Nb (Fddd) / PET-OMAD-S (machine-learned potential) / energy relative to the bcc structure: 134.9 meV/atom
Rb (Fddd) / MACE-MPA-0 (machine-learned potential) (remark: doubtful: it relaxed to a cell whose proportions differ from the given one's by over 8%) / energy relative to the bcc structure: 47.44 meV/atom